Calculated properties

When a surface Cu atom (bonded to 2 O; 0.6 Å below the adsorbate-free surface's top heavy atom) beside reacted 1,3-dimethylimidazol-2-ylidene (turned into C5H8N2O (with O from the slab, with no bond to the surface)) on clean Cu2O(111) (coverage 0.81 per nm²) is calculated with HSE06 ΔSCF on r2SCAN+rVV10 geometries (remark: its lab check passed, but had no case like this; another termination may be more stable; the surface is metastable, as it has a lower form; includes a rearrangement of the slab; other products may be lower; less sure for a transition metal in a compound), the core-level Cu 2p3/2 binding-energy shift (relative to the substrate's own line) is 0.20 eV. When a Cu atom (in C5H7CuO2; bonded to 2 O, and to 2 Si of the surface) of the adsorbed product of the step Si-H* + Cu(acac)2 → Si-Cu(acac)* + Hacac on Si(100)-(2×1), with one H on each dimer atom (coverage 0.85 per nm²) is calculated with HSE06 ΔSCF on r2SCAN+rVV10 geometries (remark: not checked against measurements; the product may have lower forms; less sure for a transition metal in a compound), the core-level Cu 2p3/2 binding-energy shift (relative to Cu bonded to 2 O and 2 C in gaseous Cu(hfac)(vtms)) is -2.27 eV.